Simulation summary

crystal & symmetry & system & theory & remark & γ_surf [J/m²] & lab value \\
\hline
CoPd(0 0 1) surface & #227 & slab thickness = 7.5 Å & DFT-PBE & - & 1.66 & - \\
HfRuTiN3 & Imm2 & (010) surface, 6.2 Å film & DFT-PBEsol & - & 1.33 & - \\
hcp elemental cadmium(0001) surface & #194 & slab thickness = 16.9 Å & MACE-MPA-0 (machine-learned potential) & - & 0.21 & Cd (phase not stated): mean surface energy 0.675 J/m² (563 to 573 K) \\
tetragonal zirconium(IV) oxide(1 0 1) surface & - & slab thickness = 5.9 Å & DFT-PBEsol & - & 1.11 & ZrO2 (tetragonal, P42/nmc): mean surface energy 0.9 J/m² (powder, nanostructure, surface enthalpy, nanocrystalline, area from XRD crystallite size, oxide melt solution calorimetry) \\
epsilon-bismuth sesquioxide(0 0 1) surface & - & slab thickness = 11.2 Å & DFT-PBE & doubtful: it includes the strain energy of another functional's geometry & 0.82 & - \\
Nb3Te4(0001) surface & #176 & slab thickness = 3.7 Å & PET-OMAD-S (machine-learned potential) & - & 0.63 & - \\
dirhodium trioxide(0001) surface & #167 & slab thickness = 4.7 Å & DFT-PBE & - & 1.15 & - \\
WTiO4 & I-4m2 & (100) surface, 5.9 Å film & DFT-r2SCAN & doubtful: it includes the strain energy of another functional's geometry & 1.43 & - \\